Simulation summary

At the PBEsol on HSE06 geometries level, the point defect Mg_Hf in monoclinic hafnium dioxide (P21/c) (charge -1, spin 1/2, about C1 symmetry, nucleus: O with 3 Hf at 2.04 to 2.18 Å, 2.71 Å from the atom with the most spin) (remark: this charge is never the stable one; the sign means little, as η is near 1) shows an oxygen-17 quadrupole coupling constant (QCC) of 1.15 MHz. According to DD-PBE0 on HSE06 geometries, interstitial O in α-quartz SiO2 (P3221) (charge -1, spin 1/2, about C1 symmetry, nucleus: O with 2 Si at 1.69 to 1.80 Å, part of the defect, 1.98 Å from the atom with the most spin) (remark: the sign means little, as η is near 1) has an oxygen-17 quadrupole coupling constant (QCC) of 6.32 MHz.